Computed values

| Compound | Symmetry | Case | Functional | Remark | Result |
|---|---|---|---|---|---|
| MgTlO6Br | P312 | - | GGA-PBEsol | doubtful: two programs disagree under PBEsol | ΔEf -0.6 eV/atom |
| Zr2IrNi | Amm2 | - | LDA | - | D(E) averaged from about 0.2 eV below to about 0.2 eV above EF 0.785 states/eV per atom; mean carrier speed at the Fermi energy 3.349 10⁵ m/s |
| C20H12N4S4 | C2/c | at 3 GPa | HSE06+D3(BJ) | - | calculated energy gap 1.8 eV |
| Co2 Cu5 Ni5 | C2/m | - | SevenNet-0 (machine-learned potential) | without LO-TO splitting | top zone-centre optical mode 252 cm-1 |
| Fe7 Ni5 | Pmm2 | - | GGA-PBEsol | - | atomic volume 11 Å³ per atom |
| Fe3 V1 | I4/mmm | at the lattice parameters of VPt3 | r²SCAN+rVV10 | doubtful | D(E) averaged from about 0.2 eV below to about 0.2 eV above EF 1.148 states/eV per atom; mean carrier speed at the Fermi energy 2.441 10⁵ m/s; spin polarisation near the Fermi level -54.81 %; max. atomic spin moment ms 2.988 μB |
| ordered HgS0.25Te0.75 | P-43m | ε_biax = +0.75% in the (001) plane | Stillinger-Weber (force field) | - | strain energy 0.578 meV atom⁻¹; direction-averaged in-plane stress σip (positive for tension) 0.392 GPa |
| Nb6MoPd | Cmmm | - | MACE-MPA-0 (machine-learned potential) | without LO-TO splitting | top zone-centre optical mode 220 cm-1 |
| CaMgV2O7 | C2 | - | r²SCAN+D3(BJ)-ATM | - | calculated energy gap 3.5 eV |
| chalcopyrite CuBSe2 | I-42d | - | HSE06 | - | calculated minimum direct band gap 2.414 eV; hole effective mass (harmonic mean over directions) 0.393 m₀ |
| C6H8P2 | P21/c | - | DD-r²SCANH | - | calculated minimum direct band gap 2.849 eV |
| Ag3 Al3 Co2 | P4/mmm | pressurized to 7.5 GPa | GGA-PBEsol | - | cell length a 2.971 Å; lattice constant c 12.09 Å; crystal density 8.129 g/cm^3; ⟨dNN⟩ 2.505 Å; distance from aluminum to the closest atom in its first coordination shell 2.364 Å; maximum first-shell bond length around aluminum 3.228 Å |
| Hg1 Li2 Se4 Si1 | Aem2 | - | GGA-PBEsol | - | ΔEf -0.7 eV/atom |
| Ag2 Cd1 Ge1 Se3 Te1 | Cm | - | M06-2X | - | calculated minimum direct band gap 3.233 eV |
| Ge2 Pd3 Pt1 Si2 | P4mm | - | LDA | - | D(E) averaged from about 0.2 eV below to about 0.2 eV above EF 0.280 states/eV per atom |
| Au1 Cu2 Sn4 | C2/m | - | PET-OMAD-S (machine-learned potential) | - | bulk modulus 76 GPa |